Calculated properties

LDA on r²SCAN+rVV10 geometries predicts that a free-standing ZrO2 slab (parent phase: polar orthorhombic Pca21, orientation: (001), cation layers: 6) (c polar, 53 Å² 1×2 cell, 2 × (OH⁻ on the P+ surface, H⁺ on the P− surface), 2 Y replacing Zr in the outermost cation layer at P−, 1 oxygen vacancy per cell) (remark: the same calculation in r2SCAN+rVV10 missed its lab check; includes a lasting rearrangement of the host; the doped film is only metastable with the dopants in the middle; includes a rearrangement of a face with the dopants in the middle) has a dopant segregation energy E_seg referenced to the film's middle layers (negative when segregation is favoured) of -0.273 eV per Y.